Computed values

## AgCoF3 (silver cobalt fluoride) (space group R-3c), (11-20) face, terminated by 2 F, with F beneath
r²SCAN+U results
surface energy: 0.62 J/m²

## Mg3Pd4Ga (space group I4/mmm), (114) surface, ending in Mg3Pd4Ga over Mg3Pd4Ga
r2SCAN meta-GGA results
surface energy: 1.15 J/m²

## Y5Ir2In4 (space group Pbam), (010) surface, ending in half a plane of Y over In
r2SCAN meta-GGA results
surface energy: 1.15 J/m²

## W-Al compound W3Al8 (space group C2/m), (113) face, W-terminated, with WAl8 beneath
r2SCAN meta-GGA results
surface energy: 1.74 J/m²

## Na6Be8O11 (sodium beryllium oxide) (space group P-1), (10-1) face, Na-terminated, with Na and O beneath
r2SCAN meta-GGA results
surface energy: 0.62 J/m²

## ZnFeIrO6 (zinc iron iridium oxide) (space group P-31c), (10-12) face, O-terminated, with 2 O, O and FeIr beneath
r2SCAN meta-GGA results
surface energy: 0.96 J/m²

## indium trifluoride (InF3) (space group R-3c), (01-15) face, terminated by a half-occupied layer of In, with F beneath
r2SCAN meta-GGA results
surface energy: 0.64 J/m²

## Ta6SnSb (tantalum tin antimonide) (space group Pm-3), (211) face, terminated by 2 Ta, with Ta2SnSb beneath
r2SCAN meta-GGA results
surface energy: 2.04 J/m²

## MgPd3Al2 (space group P4/mmm), (100) surface, ending in half a plane of Pd over MgAl2
r2SCAN meta-GGA results
surface energy: 1.79 J/m²

## LuMoO4 (space group C2/c), (110) surface, ending in LuO over O
r²SCAN+U results
surface energy: 1.21 J/m²

## rhombohedral molybdenum diboride(10-14) surface, MoB2-terminated, with MoB2 beneath
r2SCAN meta-GGA results
surface energy: 2.40 J/m²

## LaRh5Si2 (lanthanum rhodium silicide) (space group Immm), (100) face, LaRh5Si2-terminated, with LaRh5Si2 beneath
r2SCAN meta-GGA results
surface energy: 1.87 J/m²

## CaAs2O6 (space group P-31m), (10-11) surface, ending in O over O and As
r2SCAN meta-GGA results
surface energy: 0.87 J/m²

## Ruddlesden-Popper Sr2MnO4(100) surface, Sr2MnO4-terminated, with Sr2MnO4 beneath
r²SCAN+U results
surface energy: 1.35 J/m²

## Y-Ga compound Y5Ga3 (space group P4/ncc), (100) face, Y-terminated, with Y and Ga beneath
r2SCAN meta-GGA results
surface energy: 1.21 J/m²

## diindium trioxide (In2O3) (space group Pbca), (001) face, O-terminated, with In and O beneath
r2SCAN meta-GGA results
surface energy: 1.29 J/m²